Computed values

## gas-phase reaction W(NH2)6 → W(NH2)5 + NH2
ωB97M(2)//PBE0-D3(BJ) results
remark: not checked against measurements
BDE_298: 230.0 kJ/mol

## amorphous InGaZnO4 containing an O_i defect, at a site where it rests at charge 0 as a peroxide ion, with O bonded to Ga at 2.00 Å, Zn at 2.28 Å, and O bonded to Ga at 1.93 Å, Zn at 2.14 Å, In at 2.43 Å, Fermi level at the conduction band minimum, against ½O2
HSE06 results
remark: a learned potential made the glass; not checked against measurements, and a related check on crystals missed; one site in one model; includes a lasting rearrangement of the glass
charged-state formation energy (q = -2): -0.86 eV

## amorphous SrTiO3, reaction Ti-O + H2O → Ti-OH + H-O of one molecule with one Ti-O bond, at one 1.8 Å bond picked for a low transition state, with the attacked Ti bonded to 5 O, and the leaving O to 1 Ti and 3 Sr at angles of 100°, 100° and 106° to the bond
PBE0-D3(BJ) on r2SCAN+rVV10 geometries results
remark: the same calculation in r2SCAN+rVV10 missed its lab check on reaction energies; a learned potential made the glass; other bonds change too; the search is unsure in glasses with a metal; the attacked bond doesn't fully break
ΔE_rxn (vs. free molecule + empty glass, negative = favourable): -0.84 eV

## V3B2 in P4/mbm, r2SCAN-optimized geometry
PBEsol + Boltzmann transport with a constant relaxation time results
remark: the same calculation in r2SCAN missed its lab check on Hall coefficients for a constant mean free path
ordinary low-field Hall coefficient RH for B ∥ a at 295 K (negative for electrons): 1.84 ×10⁻¹⁰ m³/C
initial slope dρ_H/dB of the ordinary Hall resistivity at 295 K for B ∥ c (negative if electron-like): 2.47 ×10⁻¹⁰ m³/C
ordinary Hall coefficient R0 in the weak-field limit at 295 K, averaged over directions (negative for electron-like carriers): 2.05 ×10⁻¹⁰ m³/C

## GaAl7N8 in Cm, Zr on Ga's site, an ordered alloy
DD-RSH-CAM results
closest zirconium–nitrogen distance, charge state +1: 2.02 Å
Zr dopant offset from the lattice site at q = +1: 0.07 Å
closest zirconium–nitrogen distance, charge state 0: 2.04 Å
Zr dopant offset from the lattice site at q = 0: 0.23 Å
closest zirconium–nitrogen distance, charge state -1: 2.13 Å
Zr dopant offset from the lattice site at q = -1: 0.36 Å

## Si-N bond breaking by 2 HF (aqueous, Si3N4 cluster model Si(NH2)3-NHSiH3), 3 additional explicit water molecules, 1 M preassociated etchant, associative pathway
ωB97M-V/SMD//B3LYP-D4 results
remark: this method missed its lab check
Eel(INT3, adduct) − Eel(separated reactants): -184.7 kJ/mol
Eel(TS4, H transfer) − Eel(separated reactants): -146.5 kJ/mol
ΔE(INT4, adduct) vs. separated reactants: -148.7 kJ/mol
electronic energy of the fifth transition state relative to the separated reactants (H transfer): -133.4 kJ/mol
electronic energy of the fifth intermediate (adduct) relative to the separated reactants: -150.3 kJ/mol
electronic energy of the sixth transition state relative to the separated reactants (Si-N breaks): -136.9 kJ/mol

## tetragonal P42/nmc phase of ZrO2 with Ga (3.12% of cation sites) and Sc (3.12% of cation sites), charge-balanced by vacancies on 1.56% of the O sublattice, fully relaxed, single Zr30GaScO63 SQS
r2SCAN+rVV10 results
mass density: 6.007 g/cc
effective polar-mode frequency: 223 cm⁻¹

## the reaction NH3* + Br* → NH2* + HBr* on Si-terminated ZrSi2(021) (axes c < a < b)
rev-vdW-DF2 results
remark: not checked against measurements
ΔE_rxn (species adsorbed separately): 0.95 eV

## amorphous indium gallium zinc oxide with an atomic ratio of In:Ga:Zn = 3:1:2, O atom (bonded to 3 In; 3.82 Å from the defect) at an O vacancy holding one H (charge -1; as H on metal; the missing O was bonded to 2 In and 2 Zn; nearest metals In at 1.3 Å, In at 1.7 Å, In at 2.8 Å, Zn at 3.8 Å and Ga at 3.8 Å)
HSE06 on r2SCAN geometries results
remark: such values missed their lab check; a learned potential made the glass; metals trap two of the electrons, and in HSE06 such forms are almost never as stable as charge +1
¹⁷O quadrupolar coupling constant C_Q: 5.10 MHz

## CH2NH2* → CH2NH* + H* on Mo(110)
rev-vdW-DF2 results
remark: not checked against measurements
ΔE_rxn (species adsorbed separately): -0.86 eV

## hydroxylated anatase TiO2(001) with 4.7 μ1-OH per nm², etch step *Ti + *OH + HF(g) + HF(g) → *Ti-F + HF(g) + H2O(g) (HF turning OH into H2O, with a second HF as the proton's relay), 1.28 nm² surface cell
HSE06-D3(BJ)//r2SCAN+rVV10 results
remark: not checked against measurements
activation energy Ea, referenced to the adsorbed state: 0.50 eV
relative energy of the transition state, with the separated reactants as zero: -0.70 eV

## the aqueous cleavage of the Si-H bond of Si(GeH3)(SiH3)2-H (a cluster model of SiGe) by F⁻, 3 further explicit waters, etchant at 1 mol/L, associative path
PBE0-D3(BJ)/SMD//B3LYP-D4 results
remark: this method missed its lab check
Gibbs energy change ΔG for forming the prereaction complex from the separated reactants at 25 °C: 35.7 kJ/mol
free energy of the Si–F bond-forming transition state TS1 relative to the isolated reactants at 25 °C: 65.2 kJ/mol
Gibbs free energy of the intermediate (adduct) relative to the separated reactants at 25 °C: 55.0 kJ/mol
ΔG‡ of TS2 (Si–H scission with H transfer, 25 °C) measured from the separated reactants: 124.8 kJ/mol
ΔG(separated reactants → product complex) at 25 °C: 8.3 kJ/mol

## neon–chromium neutral-atom pair in isolation, ΔE = E_pair − ΣE_atom, lowest electronic state identified
scalar-relativistic MP2 results
remark: not checked against measurements
interatomic potential energy U(r) at r = 0.9 Å: 70.98 eV
interatomic potential energy U(r) at r = 1 Å: 47.96 eV
interatomic potential energy U(r) at r = 1.1 Å: 30.79 eV
interatomic potential energy U(r) at r = 1.2 Å: 19.59 eV
interatomic potential energy U(r) at r = 1.3 Å: 12.52 eV
interatomic potential energy U(r) at r = 1.4 Å: 8.157 eV

## amorphous SiO2 with 4.1 OH/nm², reaction [CHO2]* + MoO2Cl2 → Cl* + [CHO2]MoO2Cl at a full inhibitor layer of HCOOH (bound by HCOOH + OH* → CHO2* + H2O; 4.1 per nm²), 1.45 nm² supercell
optB88-vdW//r2SCAN+rVV10 results
remark: not checked against measurements; an unconfirmed saddle; one patch of a glass that a learned potential made; the slab has a lower form
transition-state level, with the zero of energy at the separated reactants: 0.81 eV
activation energy Ea referenced to the adsorbed state: 1.78 eV

## otherwise unpassivated GaN(10-10) surface, reaction Ga(CH3)2* + H* → GaCH3* + CH4(g) (elimination from an adsorbed fragment; the group's CH3 leaves with the other site's H) at two bonded surface atoms (Ga-H and N-Ga(CH3)2), 1.32 nm² surface cell
RPBE//r2SCAN+rVV10 results
remark: not checked against measurements
net reaction energy to the desorbed, separated products: 0.18 eV
reaction energy ΔE before by-product desorption, products adsorbed: 0.32 eV
desorption energy of the gaseous product: -0.14 eV

## amorphous Al2O3 with 7.2 OH/nm², reaction [C6H5S]* + MoO2Cl2 → Cl* + [C6H5S]MoO2Cl at a full inhibitor layer of benzenethiol (bound by PhSH + OH* → C6H5S* + H2O; 2.7 per nm²), less one molecule per cell,, 1.11 nm² supercell
rev-vdW-DF2//r2SCAN+rVV10 results
remark: not checked against measurements; one patch of a glass that a learned potential made; the slab has a lower form
ΔE_rxn (separated reactants → adsorbed products): -0.94 eV
ΔEr for non-interacting reactants going to non-interacting products: -0.24 eV

## amorphous indium gallium zinc oxide with an atomic ratio of In:Ga:Zn = 3:2:1, H atom (neighbours Ga at 1.67 Å (which has 4 O), Ga at 1.70 Å (4 O); nearest O at 2.23 and 2.38 Å) at an O vacancy holding one H (charge -1; as H on metal; the missing O was bonded to 2 In and 2 Ga; nearest metals Ga at 2.0 Å, In at 2.1 Å, In at 2.2 Å, Ga at 2.2 Å and In at 3.5 Å)
r²SCAN results
remark: such values missed their lab check, which had only other elements; a learned potential made the glass; metals trap two of the electrons, and in HSE06 such forms are almost never as stable as charge +1
C_Q(²H): 0.060 MHz
quadrupolar asymmetry: 0.74

## fluorinated β-Ga2O3(010) with 11.6×10¹⁴ F/cm², ligand transfer F* + TiCl4 → Cl* + TiFCl3, which hands Cl to a top Ga atom (originally bonded to 3 F and 2 O; already with 1 Cl in place of as many F), 1.37 nm² surface cell
r2SCAN+rVV10 results
remark: the ligand ends on another atom; the surface is metastable, as it has a lower form
Cl-Ga distance in the product between the atoms that were meant to bond: 3.50 Å

## clean (0001) surface of ruthenium, RuO4 adsorbed on a full inhibitor layer of acetylacetone (enol) (bound by Hacac → C5H7O2* + ½ H2; 2.5 per nm²), 1.57 nm² supercell
transition-state theory on r2SCAN+rVV10 results
remark: not checked against measurements; with estimated vibrations
Arrhenius E_des for intact molecular desorption at 250 °C: 1.92 eV
log10 of the desorption prefactor of the molecularly adsorbed species in s⁻¹ at 250 °C: 17.7
log10 of the rate constant for non-dissociative desorption in s⁻¹ at 150 °C: -5.2
log10 of the rate constant for non-dissociative desorption in s⁻¹ at 250 °C: -0.8
log10 of the rate constant for non-dissociative desorption in s⁻¹ at 350 °C: 2.1

## the reaction cyclo[CH2CH2CH2CHCH]* → cyclo[CH2CH2CHCHCH]* + H* on Si-terminated IrSi(011) (axes b < a < c)
harmonic transition-state theory on RPBE//rev-vdW-DF2 results
log10 of the rate constant of the forward reaction in s⁻¹ at 200 °C: 6.3
log10 of the rate constant of the forward reaction in s⁻¹ at 300 °C: 7.6
log10 of the rate constant of the forward reaction in s⁻¹ at 400 °C: 8.5
log10 of the reverse rate constant in s⁻¹ at 300 °C, per site at unit coverages: 6.6
log10 of the reaction probability per gas-surface collision at 300 °C: -9.0

## gaseous AlMe2(dmp), name: (3-dimethylaminopropyl)dimethylaluminium
ωB97M-V without VV10//ωB97X-D3(BJ) results
remark: not checked against measurements
mean static electronic polarisability: 17.8 Å³

## Si (silicon), Nb interstitial (Nb_i), charge +1, spin 1, about C3v symmetry, nucleus: Si with 4 Si at 2.35 to 2.44 Å and 1 Nb at 2.75 Å, 2.75 Å from the atom with the most spin, mean of 3 alike
PBEsol on HSE06 geometries results
remark: sensitive to the k-mesh
site spin magnetisation (Voronoi-cell integration): 0.089 electrons

## CH2N(CH)CHC adsorbate on Ni-terminated δ-Ni2Si(100) (lattice axes b < a < c)
rev-vdW-DF2 results
shortest C-Si distance (adsorbate C, surface Si): 1.83 Å
shortest C-Ni distance (adsorbate C, surface Ni): 1.89 Å
C-C bond length of the adsorbed species: 1.40 Å
longest carbon-hydrogen bond length in the adsorbate: 1.11 Å
longest carbon-nitrogen bond length in the adsorbate: 1.46 Å

## CHNH2(ads) → CNH2(ads) + H(ads) on Al-terminated θ-phase CuAl2(001)
optB88-vdW//rev-vdW-DF2 results
remark: not checked against measurements
ΔE_rxn (species adsorbed separately): 1.22 eV

## the gas-phase reaction Al(CH3CH(CH2)CH3)2Cl → Al(CH3CH(CH2)CH3)(CH3)Cl + CH3CHCH2
ωB97M-V//PBE0-D3(BJ) in PySCF results
remark: this method missed its lab check on main-group barriers
single-step activation enthalpy at 298 K: 149.0 kJ/mol

## the gas-phase reaction ZrH4 + HF → ZrH3F + H2
ωB97M(2)//PBE0-D3(BJ) results
remark: not checked against measurements
298 K reaction enthalpy: -247.3 kJ/mol

## adsorbed SiCl on the Si-terminated (112) surface of tetragonal WSi2, surface cell area 1.24 nm²
RPBE//rev-vdW-DF2 results
remark: not checked against measurements; the surface itself rearranges; at best metastable in rev-vdW-DF2
average formation energy per adsorbate at a coverage of 9.6 nm⁻², relative to gas-phase SiH4, HCl and H2: -0.40 eV

## neutral F-loss channel leading to the loose ion–neutral complex [SnF3·THF]⁻ in gas-phase DEA to SnF4·THF, thf: tetrahydrofuran
r2SCAN-D4//ωB97X-D3(BJ) results
remark: not checked against measurements
0 K thermochemical threshold energy: 1.16 eV

## β-lithium aluminide in Fd-3m
GGA-PBEsol results
remark: not checked against measurements
resistivity–mean free path product, constant-λ approximation: 30.8 ×10⁻¹⁶ Ω m²

## dissociation of adsorbed Sc(CH3C(O)CHC(CH2)O) into adsorbed Sc and adsorbed CH3C(O)CHC(CH2)O on Al/Sc-terminated Al3Sc(111)
optB88-vdW//rev-vdW-DF2 results
remark: this method puts whole depositions too far uphill
ΔE_rxn (species adsorbed separately): 1.28 eV

## reaction TiCl4(g) + 3 Al(CH3)3(g) → Al3Ti(s) + 5/2 C2H6(g) + 4 CH3Cl(g)
CCSD(T) with measured sublimation enthalpies and rev-vdW-DF2's formation energy of the solid results
ΔH_298K for the reaction: 2.59 eV

## Cr on Zr's site in free-standing monolayer 1T-ZrSe2
dielectric-dependent range-separated hybrid r2SCAN results
thermodynamically stable charge state with the Fermi level at mid-gap: -1 e
upper limit of the stable charge-state range: 0.00 e
minimum stable defect charge q_min: -1 e